reaction Al(CH3)2Cl* → Al(CH3)Cl* + CH3* on Al-terminated γ-TiAl(110) precovered with 6.6 I per nm², A = 1.37 nm² by r²SCAN+rVV10//rev-vdW-DF2 (remark: the same calculation in rev-vdW-DF2 missed its lab check on clean surfaces' barriers; the saddle has no imaginary mode on a rigid slab; the surface itself rearranges; the layer rearranges into a higher form than its reference, and a lower one may exist; may include a further rebuilding of the surface; the slab's lower magnetic state isn't used; it binds differently on the clean surface) => E_TS(covered) − E_TS(clean), both relative to the gas phase 2.20 eV
gaseous MoOFCl, name: chlorofluorooxomolybdenum by binary-encounter-Bethe (BEB) theory on G0W0 levels//ωB97X-D3(BJ) (remark: not checked against measurements) => k_iz (Maxwellian, T_e = 2 eV) 1.7e-16 m³/s, k_iz (Maxwellian, T_e = 3 eV) 1.6e-15 m³/s, k_iz (Maxwellian, T_e = 5 eV) 1.2e-14 m³/s, k_iz (Maxwellian, T_e = 10 eV) 6.6e-14 m³/s
hydroxylated monoclinic HfO2(001), with 7.6 bridging OH per nm², band of the antisymmetric Hf-O stretch of OH bonded to two Hf (mixed with the bend of OH bonded to two Hf; one mode per cell) at the reacting site after the step O-H* + (O)2HfCl2* → (O)3HfCl* + HCl (earlier: HfCl4 binds at O-H and loses Cl as HCl, then the grafted group loses Cl as HCl to another O-H; one surface proton had also moved), 1.1 nm² cell by r²SCAN+rVV10 (remark: such values missed their lab check in r2SCAN+rVV10; the product may have lower forms; less sure, as it couples to atoms that were held) => ν̃_harm 537 cm^-1
amorphous In-Ga oxide (In:Ga = 1:2), O atom (bonded to 1 In and 2 Ga; 3.24 Å from the defect) at interstitial H (charge -1; as H on metal; nearest metals Ga at 1.8 Å, In at 2.0 Å, In at 2.7 Å, Ga at 3.2 Å and In at 3.4 Å) by HSE06 on r²SCAN geometries (remark: such values missed their lab check; a learned potential made the glass; usually not the lowest form at this charge) => ¹⁷O quadrupolar coupling constant C_Q -5.38 MHz
(100)-oriented TaC with a clean surface, etch step NF3(g) → F (on 1 Ta) + NF2 (on 1 Ta) (NF3 breaking its N-F bond), cell area 1.29 nm² by r²SCAN+rVV10 => ZPVE correction to the adsorption energy before reaction 0.02 eV, zero-point energy correction to the reaction energy, from separated reactants to product 0.00 eV
gaseous RhCp(cod), name: (1,5-cyclooctadiene)(cyclopentadienyl)rhodium by binary-encounter-Bethe (BEB) theory on G0W0 levels//ωB97X-D3(BJ) (remark: not checked against measurements) => maximum total electron ionization cross section σ_max 42.5 Å², electron energy E_max at peak ionization cross section 70 eV
amorphous In-Zn mixed oxide with a molar In-to-Zn ratio of 1:3, Zn atom (bonded to 4 O; 2.99 Å from the defect) at two interstitial H from a split H2 (charge 0; as one H on metal and a hydroxyl; the metals nearest to either H are Zn at 1.6 Å, Zn at 2.3 Å, Zn at 2.4 Å, Zn at 2.4 Å and Zn at 2.6 Å) by r2SCAN meta-GGA (remark: such values missed their lab check; a learned potential made the glass) => zinc-67 quadrupolar coupling C_Q -15.9 MHz, EFG asymmetry parameter η 0.57
diamond(100)-(2×1), with one F on each dimer atom, etch step (*C)2(*CF)CF + HF(g) → (*C)2CF2 + *CHF (HF breaking the C-C dimer bond), 1.01 nm² cell by transition-state theory on HSE06-D3(BJ)//r²SCAN+rVV10 with a CCSD(T) cluster correction (remark: r2SCAN+rVV10 missed its lab check on barriers) => log10 reaction rate (s⁻¹ per free site, from gas, 1 Torr, 25 °C) -113.4, log10 reaction rate (s⁻¹ per free site, from gas, 1 Torr, 250 °C) -63.7, log10 reaction rate (s⁻¹ per free site, from gas, 1 Torr, 600 °C) -37.2
β-phase Si3N4(0001) at coverages of 6.0 NH2 nm⁻² and 6.0 NH nm⁻², reaction N-H* + Sn(tBu)(NMe2)3 → N-Sn(tBu)(NMe2)2* + HNMe2 (first ligand exchange), simulation cell of area 1.50 nm² by r²SCAN+rVV10 (remark: this method missed its lab check on barriers; includes a rearrangement after desorption) => effective activation barrier E_eff (maximum height of any state above any preceding state, desorption included) 1.22 eV
ZrCl4 on F-capped TiN(111), one full F layer on the next layer's N sites, intact molecule, surface coverage 1.08 nm^-2 by r²SCAN+rVV10 (remark: an idealized termination; at best metastable, as a reacted form is lower in r2SCAN+rVV10) => closest-contact distance between adsorbate Zr and surface F atoms not bonded to each other 3.37 angstrom, largest change in zirconium-chlorine bond length on adsorption -0.004 angstrom
O-vacancy defect near the interface between Al2O3 and In0.5Ga0.5As(110), 0.8 Å into the amorphous Al2O3 from interface 2, the lower (110) face of In0.5Ga0.5As against Al2O3, at a site bonded to 2 Al + 1 Ga, Fermi level at the VBM of In0.5Ga0.5As, against O2 molecules by HISS (remark: one site in one model; not converged with the cell's size; not checked against measurements) => ΔH_f (q = -2) 8.33 eV
orthorhombic (Pca2_1) Hf0.5Zr0.5O2(001) ferroelectric capacitor with Ti-terminated TiN(111) electrodes at zero bias, 8 cation planes thick, ordered alloy, rock-salt TiN strained to fit the film, abrupt single-domain model, polarization counted from cubic fluorite, with La in place of all the outermost cations and 1/2 O removed for each outermost cation at its top interface, polarized toward the top interface, planes counted from the interface that the polarization points away from by r²SCAN+rVV10 (remark: not checked against measurements) => layer-projected DOS at the Fermi energy, cation layer 7 0.032 per eV per cation, layer-projected DOS at the Fermi energy, cation layer 8 0.23 per eV per cation
P42/nmc HfO2 containing 3.12 cation% Al, 3.12 cation% Sc and compensating vacancies on 1.56% of O sites, relaxed lattice parameters and positions (zero stress), one Hf30AlScO63 SQS, no configurational averaging by r²SCAN+rVV10 (remark: the tetragonal cell is distorted, and is tetragonal only on average) => density (ρ) 10.094 g/cm^3, effective infrared-active mode frequency 244 cm^-1
the gas-phase ligand exchange SiH(N(CH3)2)3 + SiH2Cl2 → SiHCl(N(CH3)2)2 + SiH2ClN(CH3)2 by transition-state theory with Eckart tunneling on PW6B95-D3(BJ)//ωB97X-D3(BJ) (remark: not checked against measurements; part of the path wasn't followed, so the barrier may be higher) => log10 of the high-pressure-limit rate constant (cm³ molecule⁻¹ s⁻¹) at 100 °C -21.6, log10 of the high-pressure-limit rate constant (cm³ molecule⁻¹ s⁻¹) at 200 °C -20.5, log10 of the high-pressure-limit rate constant (cm³ molecule⁻¹ s⁻¹) at 300 °C -19.7, log10 of the high-pressure-limit rate constant (cm³ molecule⁻¹ s⁻¹) at 400 °C -19.1
ZnO:Nb (P6₃mc) with [Nb] = 5.9×10²⁰ cm⁻³ (1.39% of Zn sites), neutral dopants repeated periodically, r2SCAN lattice constants of the undoped host, site symmetry m (C_s), SOC neglected by TASK on r²SCAN geometries (remark: not checked against measurements; another form is close in energy, and other methods may prefer it) => ΔE on doping, lowest split VBM level (majority spin) -0.293 eV, spectral weight w of the lowest-lying sublevel of the majority-spin valence-band edge 13 %, doping-induced energy shift of the second-lowest VBM sublevel, majority spin 0.031 eV, majority-spin spectral weight of the second-lowest level of the split valence band edge 79 %
3C-SiC(001)-2×1 with the rest of the surface covered by H, reaction PH3(g) → PH2* + H* (dissociative adsorption) at the two atoms of one dimer (bare Si and bare Si), surface supercell of 1.52 nm² by r²SCAN+rVV10 => P–Si distance for the bond formed in the reaction, in the product 2.28 angstrom, H–Si distance for the bond formed in the reaction, in the product 1.49 angstrom
Y substituting for Ni in amorphous Ni50Ta50, average over sites by RPBE on r²SCAN geometries (remark: the same calculation in r2SCAN missed its lab check; a learned potential made the glass; some hops differ from the host atom's; only 1 site gave a value; sites were chosen for an easy hop of the host's atom) => vacancy-hop activation energy relative to Ni self-diffusion (migration barrier difference minus binding energy) -1.75 eV
Mn at the Σ3 (112) symmetric tilt boundary with a [1-10] tilt axis in fcc rhodium, substitutional at Rh site, 5.65 solute atoms/nm² by r2SCAN meta-GGA (remark: the solute's site lies off the boundary plane) => d_min(Mn-Rh) 2.63 angstrom, closest Mn-Mn approach 2.69 angstrom, Q_Bader of solute Mn 0.84 e, additional expansion perpendicular to the boundary plane vs. the clean boundary -0.03 angstrom, manganese solute magnetic moment 3.68 μB
Mn on the Si site at the (114)[1-10] symmetric tilt grain boundary in C11b MoSi2, substituted for Si where the boundary is most open, one solute atom per 0.81 nm² of grain boundary by r2SCAN meta-GGA (remark: not checked against measurements) => E_seg relative to a substitutional site in bulk MoSi2 (negative if bound) -0.86 eV
rutile TiO2 with 1 Gd for Ti and 1 F for O in 16 formula units, lowest arrangement found, stress-free, space group Cm by DD-PBE0 on r²SCAN+rVV10 geometries (remark: not checked against measurements; the rutile cell can't hold a distortion that may lower it; 4f levels left out) => calculated band gap E_g 3.22 eV
*PFO → *PO + *F over Co(0001) by rev-vdW-DF2 => length of the breaking P-F bond in the transition state 2.35 angstrom, ν_imag of the transition state (magnitude, slab frozen) 173 cm^-1, net atomic Bader charges summed over the adsorbate in the transition state -0.68 e, E_ZPE(TS) − E_ZPE(IS) -0.04 eV
amorphous In-Ga-Zn oxide (In:Ga:Zn = 2:1:2), O atom (bonded to 1 Ga and 3 Zn at 1.91 to 2.06 Å), defect-free, quenched sample 5 by r²SCAN with semicore states (remark: such values missed their lab check; a learned potential made the glass; the sign means little, as η is near 1) => ¹⁷O quadrupolar coupling constant C_Q 3.14 MHz
unfunctionalized GaN(10-10), ordered monolayer of the phosphonic acid C12H24F3O3P (R-PO(OH)2 → RPO3H* + H*, R = 12,12,12-trifluorododecyl, H* on a surface anion), 2.43 molecules/nm², 2 per cell by BEEF-vdW on rev-vdW-DF2 geometries (remark: not checked against measurements; protons moved, so the layer isn't quite the equation's product) => ΔE_rxn per molecule (vs uncoated surface + gas, negative if favourable) -5.64 eV
YAG (YAG) (Ia-3d), Cr_i defect by r²SCAN with HSE06 band edges (remark: a lower state may be missing; an unsure finite-size correction) => E_ZPL (hole capture, initial charge +2) 3.49 eV, lattice relaxation energy for hole capture by the +2 charge state 1.66 eV, mean phonon energy E_ph for capture of a hole by the +2 charge state 61 meV, lower bound on the electron–phonon coupling strength (Huang–Rhys S) for hole capture at defect charge +2 27.0, ΔE_b (classical, nonradiative hole capture, q = +2) 0.50 eV, luminescence band width at room temperature for capture of a hole by the defect with charge +2 0.83 eV
the reaction Ti(CH3CH(CH2)O)(CH3CH(CH3)O)* → Ti(CH3CH(CH3)O)* + CH3CH(CH2)O* on Si/Ti-terminated Ti5Si3(0001) by harmonic transition-state theory on optB88-vdW//rev-vdW-DF2 (remark: the same calculation in rev-vdW-DF2 missed its lab check on barriers; the program warned about an electronic state) => log10(k_f/s⁻¹) at 200 °C -3.7, log10(k_f/s⁻¹) at 300 °C -0.7, log10(k_f/s⁻¹) at 400 °C 1.4, log10(k_rev/s⁻¹) at 300 °C, per site at unit coverages 3.5
reaction Hf(NH3)CpCl2* → HfCpCl2* + NH3* on Hf/N-terminated HfN(100) by rev-vdW-DF2 (remark: this method puts whole depositions too far uphill) => Δ_rE for separately adsorbed species -0.64 eV
(101) surface of α-cristobalite SiO2 with a single-silanol density of 4.9 nm⁻², surface O atom (bonded to H and Si, and to Zn of the adsorbate; 0.1 Å above the adsorbate-free surface's top heavy atom) beside the adsorbed product of the step O-ZnCl* + H → O-Zn* + HCl (earlier: ZnCl2 binds at O-H and loses Cl as HCl), at a coverage of 0.61/nm² by HSE06 ΔSCF on r²SCAN+rVV10 geometries (remark: its lab check passed, but had no case like this; the product may have lower forms) => O 1s binding energy (referenced to the vacuum level of the adsorbate-free surface, calibrated to one measured line) 539.48 eV, ΔE_B(O 1s) relative to the substrate line 1.53 eV
amorphous mixed oxide of indium, gallium and zinc in the atomic proportions 3:1:2, O atom (bonded to 2 In and 2 Ga; 2.71 Å from the defect) at an O vacancy holding one H (charge +1; as H on metal; the missing O was bonded to 3 In and 1 Ga; nearest metals Ga at 1.9 Å, In at 2.2 Å, In at 2.3 Å, In at 2.7 Å and Zn at 3.0 Å) by HSE06 on r²SCAN geometries (remark: such values missed their lab check; a learned potential made the glass) => ¹⁷O quadrupolar coupling constant C_Q 2.54 MHz
reaction chd* → cyclo[CH2CHCHCHCHCH]* + H* on Ru(0001) precovered with 1.3 dmbd per nm², 1.59 nm² cell, chd: 1,3-cyclohexadiene, dmbd: 2,3-dimethylbutadiene by harmonic transition-state theory on r²SCAN+rVV10//rev-vdW-DF2 (remark: the same calculation in rev-vdW-DF2 missed its lab check on clean surfaces' barriers; may be too fast, as any rise to the separated fragments isn't counted) => log10(k_f/s⁻¹) at 200 °C 13.0, log10(k_f/s⁻¹) at 300 °C 13.1, log10(k_f/s⁻¹) at 400 °C 13.1
otherwise clean GaAs(110) under −1.5% in-plane strain, reaction H* + H* → H2(g) (recombinative desorption) at two bonded surface atoms (Ga-H and As-H), surface supercell of 1.31 nm² by r²SCAN+rVV10 (remark: not checked against measurements) => reaction energy with products at infinite separation 0.15 eV, reaction energy with products still adsorbed 0.07 eV, desorption energy E_des (gaseous product) 0.08 eV
the reaction Ti(C6H6)2(g) + 4 SiH2I2(g) → TiSi2(s) + 2 C6H6(g) + 2 SiHI3(g) + 2 H2(g) + 2 HI(g) by optB88-vdW//rev-vdW-DF2 (remark: this method missed its lab check, putting depositions too far uphill) => electronic reaction energy ΔE_r -0.32 eV, thermodynamic driving force as ΔG of reaction at 200 °C, each gas at 1 bar -1.97 eV, thermodynamic driving force as ΔG of reaction at 300 °C, each gas at 1 bar -2.29 eV, thermodynamic driving force as ΔG of reaction at 400 °C, each gas at 1 bar -2.61 eV
hydroxylated β-Ga2O3 substrate, (010) face, OH site density 5.8 nm^-2 (terminal) and 5.8 nm^-2 (bridging), reaction OH* + H2S → SH* + H2O (surface group's replacement), surface supercell of 1.37 nm² by transition-state theory on RPBE//r²SCAN+rVV10 (remark: not checked against measurements; the barrier may be largely the molecule's release from another site) => base-10 logarithm of the per-site rate (s⁻¹, per free site) of barrier crossing from the gas at 1 Torr and 100 °C -4.6, base-10 logarithm of the per-site rate (s⁻¹, per free site) of barrier crossing from the gas at 1 Torr and 200 °C -3.2, base-10 logarithm of the per-site rate (s⁻¹, per free site) of barrier crossing from the gas at 1 Torr and 300 °C -2.3, base-10 logarithm of the per-site rate (s⁻¹, per free site) of barrier crossing from the gas at 1 Torr and 400 °C -1.7